Calculated properties

crystal; symmetry; theory; result; experiment
Ag1 Ca1 Ge1 La1; F-43m; r2SCAN; "Ca–Ag nearest-neighbor distance 3.22 Å; Ca–Ge nearest-neighbor distance 3.22 Å; La–Ag nearest-neighbor distance 3.22 Å"; -
RuPd2Pt; P4mm; r2SCAN; ΔEf 0.0 eV atom⁻¹; -
Ca2 Hf1 N4 Pu1; P2/m; r2SCAN; computed SOC-corrected band gap 0.00 eV; -
Ga1 O6 Y3; Cmc2_1; r2SCAN; B0 150 GPa; -
Cu1 Pt2 Si2 Y1; P-3m1; r2SCAN; "unscreened plasma frequency 6.05 eV; root-mean-square Fermi velocity 7.11 ×10⁵ m/s; resistivity–mean free path product (ρλ) 10.5 ×10⁻¹⁶ Ω m²; ħω_p,min 3.19 eV; highest plasma frequency ωp in any direction 7.05 eV; ρ × λ (best axis) 8.06 ×10⁻¹⁶ Ω m²"; -
NaAuBr4·2H2O; Pnma; r2SCAN+rVV10; ΔEf -0.9 eV atom⁻¹; -
Ca3Pt2Si4; C2/m; r2SCAN; "interband contribution to ε2 at 3 eV 12; interband contribution to ε2 at 5 eV 5.8"; -
hexagonal Rb3Sb; -; HSE06; "computed smallest direct gap 0.77 eV; computed SOC-corrected band gap 0.59 eV; computed direct band gap with SOC 0.65 eV"; Rb3Sb (cubic, Li3Bi type, Fm-3m): band gap = 1.0 eV (p-type)